Computed values

## the gas-phase dissociation RuHCl3⁻ → RuHCl2⁻ + Cl
ωB97M-V//ωB97X-D3(BJ) results
remark: not checked against measurements; a ground state's spin is unsure
fragmentation energy at 0 K: 3.20 eV

## single Pd atom on a freestanding h-BN sheet, one layer thick, with a divacancy
HSE06+rVV10 on r²SCAN+rVV10 geometries results
remark: not checked against measurements; leaving the opening costs more
cross-layer diffusion barrier starting at the landing site: 0.75 eV

## gas-phase reaction In(NH2)3 → In(NH2)2 + NH2
a collision-limit estimate on ωB97M(2)//PBE0-D3(BJ) results
remark: not checked against measurements
log10 of the upper limit to the high-pressure-limit rate constant (s⁻¹) at 200 °C: -15.1
log10 of the upper limit to the high-pressure-limit rate constant (s⁻¹) at 300 °C: -9.3
log10 of the upper limit to the high-pressure-limit rate constant (s⁻¹) at 400 °C: -5.2

## non-crystalline SiO2 with 4.1 surface OH groups per square nanometer, reaction O-H* + Ru(tmm)(CO)3 → O-Ru(CO)3(tmm·H)* (Ru(tmm)(CO)3 = tricarbonyl(trimethylenemethane)ruthenium) at a full inhibitor layer of (tert-butyl)(dimethylamino)dimethylsilane (bound by SiMe2(tBu)(NMe2) + H* → SiC6H15* + C2H7N; 2.1 per nm²), less one molecule per cell,, 1.45 nm² surface unit cell, gas-phase pressure of 10 Pa
transition-state theory on rev-vdW-DF2//r²SCAN+rVV10 results
remark: not checked against measurements; from a constrained structure, not a true saddle; one patch of a glass that a learned potential made; the product can fall back, so it assumes a further step that takes 1 s; the slab has a lower form; with estimated vibrations
lg(r_net / s⁻¹) per site, competing pathways excluded, T = 150 °C: -12.8
lg(r_net / s⁻¹) per site, competing pathways excluded, T = 250 °C: -13.1
lg(r_net / s⁻¹) per site, competing pathways excluded, T = 350 °C: -13.3

## Ca-doped wurtzite Zn0.67Mg0.33O with Ca on 4.17% of cation sites, cell and ions relaxed to zero stress, single Zn30Mg16Ca2O48 SQS cell
DFT-LDA results
remark: the same calculation in r2SCAN+rVV10 missed its lab check
basal-plane high-frequency permittivity ε∞,11, 3 ∥ c: 3.95
electronic contribution-only relative permittivity ε∞,33, 3 ∥ c: 4.03

## a-In-Ga-O (cation ratio In:Ga = 1:2), O atom (bonded to 2 In and 2 Ga; 3.23 Å from the defect) at an O vacancy (charge 0; the missing O was bonded to 1 In and 3 Ga; nearest metals In at 1.8 Å, Ga at 1.9 Å, Ga at 2.3 Å, Ga at 2.3 Å and Ga at 3.2 Å)
LAK on r²SCAN geometries results
remark: such values missed their lab check; a learned potential made the glass
¹⁷O quadrupolar coupling constant C_Q: -2.42 MHz

## amorphous oxide with a metal composition of In:Ga:Zn = 4:2:3, O atom (neighbours Zn at 1.94 Å (which has 4 O), In at 2.09 Å (6 O), In at 2.15 Å (6 O), Zn at 2.17 Å (5 O)), quenched structure 2, no defects, broadening of 1 eV, energy axis shifted so the ZnO peak matches experiment
LAK with a full core hole on r²SCAN geometries results
remark: not checked against measurements; a learned potential made the glass
O K-edge absorption cross section at the 1st of 3 peaks: 0.88 Mb
O K-edge XAS peak cross-section (peak 2 of 3): 0.82 Mb
O K-edge NEXAFS cross section at the 3rd of 3 maxima: 0.69 Mb

## clean W(110), Ru atom (bonded to 4 O) of intact adsorbed RuO4, θ = 0.88 nm⁻²
PBEsol ΔSCF on r²SCAN+rVV10 geometries results
remark: its lab check passed, but had no case like this; partly dissociated, with a bond stretched by over 18%; its calibration, in a metal, may not carry over; at best metastable, as a reacted form is lower; less sure for a transition metal in a compound
Ru 3d5/2 binding energy (referenced to the Fermi level, calibrated to one measured line): 280.65 eV

## a-Al2O3 on a-InGa3Zn2O8, O atom (bonded to 3 Ga at 1.83 to 1.93 Å; 6.1 Å into the amorphous InGa3Zn2O8 from the interface) in a stack
PBEsol ΔSCF on HSE06 geometries results
remark: atoms' shifts narrowly missed their lab check; one small model of the interface
ΔBE(O 1s) vs. the amorphous InGa3Zn2O8 interior mean: 0.45 eV
initial-state O 1s CLS (vs. a-InGa3Zn2O8 interior average): 0.23 eV
final-state screening component of the O 1s XPS shift from the mean line in the bulk-like region of the amorphous InGa3Zn2O8: 0.22 eV

## reaction Ru(Me-amd)2(CO)2(g) + SiH3CH3(g) → RuSi(s) + 2 CH3NCCH2(g) + 2 HCN(g) + 2 CO(g) + 4 H2(g) + CH4(g), Me-amd: N,N'-dimethylacetamidinate
RPBE//rev-vdW-DF2 results
remark: this method missed its lab check, putting depositions too far uphill
electronic energy change of the reaction, ΔE: 5.80 eV
ΔG_rxn (200 °C, each gas at 1 bar): -1.26 eV
ΔG_rxn (300 °C, each gas at 1 bar): -2.51 eV
ΔG_rxn (400 °C, each gas at 1 bar): -3.76 eV

## MoP (molybdenum phosphide) (P-6m2), freestanding 1.68-nm-thick (10-10)-oriented thin film, thickness: 12 atomic layers, surfaces: nonequivalent, top termination: P
r2SCAN meta-GGA results
remark: this method missed its lab check on elements' work functions
(Φ_top + Φ_bottom)/2: 4.75 eV

## gaseous SiCl(OtBu), name: (tert-butoxo)chlorosilicon
ωB97M-V//ωB97X-D3(BJ) results
remark: not checked against measurements
adiabatic electron affinity (AEA): 0.30 eV

## β-Si3N4(0001) with 6.0 NH2 and 6.0 NH per nm², Ga atom (bonded to 3 C, and to N of the surface) of intact adsorbed GaMe3, coverage 0.67 per nm²
PBEsol ΔSCF on r²SCAN+rVV10 geometries results
remark: not checked against measurements
shift in gallium 2p3/2 core-electron binding energy (ΔCEBE) from Ga bonded to 3 C in the free Ga(CH₃)₃ molecule: -3.15 eV

## gaseous Si(tBu)Cl2, name: (tert-butyl)dichlorosilicon
binary-encounter-Bethe (BEB) theory on Hartree-Fock orbitals with an ωB97M-V threshold results
remark: not checked against measurements
maximum total ionisation cross section by electron impact: 19.3 Å²
energy of the electron-impact ionisation cross-section maximum: 72 eV

## elementary step CNH* → CN* + H* at the Al/Co-terminated (110) surface of CoAl
r²SCAN+rVV10//rev-vdW-DF2 results
remark: the same calculation in rev-vdW-DF2 missed its lab check; the slab's lower magnetic state isn't used
ETS − EIS, with the adsorbed reactant as initial state: 0.67 eV

## amorphous InGaZnO4 of low density (4.75 g/cm³), O atom (neighbours Ga at 1.86 Å (which has 4 O), Zn at 1.96 Å (4 O), In at 2.10 Å (4 O); 3.12 Å from the defect) at an O vacancy (charge +1; the missing O was bonded to 2 In and 1 Ga; nearest metals Ga at 1.9 Å, In at 2.0 Å, In at 2.5 Å, Ga at 3.3 Å and In at 3.7 Å)
HSE06 on r²SCAN geometries results
remark: not checked against measurements; a learned potential made the glass; this form is never the stable one in HSE06
¹⁷O isotropic hyperfine coupling constant: -47.5 MHz
¹⁷O hyperfine tensor eigenvalue closest to zero: -36.3 MHz
intermediate-magnitude principal component of the oxygen-17 hyperfine interaction: -36.7 MHz
principal ¹⁷O hyperfine coupling constant of largest magnitude: -69.6 MHz